Formula  Case  Functional  Remark  Result
amorphous Si₃N₄ with one added Li atom  charge state +1, EF at midgap, averaged over the lowest-energy site of each cell  r2SCAN+rVV10 on r2SCAN geometries  not checked against measurements; a learned potential made the glass; the guest binds to a flaw of the glass in some cells; the glass settled further in some cells  solution energy (against bulk Li) -1.51 eV; solution energy (against a free Li atom) -3.13 eV
B- and P-doped silica glass with B:P:Si = 3:2:14 (simulated as Si₂₈B₆P₄O₇₅)  one Ar atom, at the minimum-energy site of one simulation cell, centre 3.01 Å from the closest atom of the guest-free glass, closest contact Ar···O = 3.09 Å  r2SCAN on r2SCAN+rVV10 geometries  not checked against measurements; the glass is a bond-switching model  solution energy (from the free gas, negative if bound) -0.03 eV
amorphous AlN with one added Ga atom  charge state +1, EF at midgap, averaged over the lowest-energy site of each cell  DD-PBE0 on r2SCAN geometries  not checked against measurements; a learned potential made the glass  solution energy (against a free Ga atom) -1.72 eV
amorphous Si₂N₂O with one added Ga atom  charge state +3, EF at midgap, averaged over the lowest-energy site of each cell  DD-PBE0 on r2SCAN geometries  not checked against measurements; a learned potential made the glass; the guest binds to a flaw of the glass in some cells  solution energy (against a free Ga atom) 1.76 eV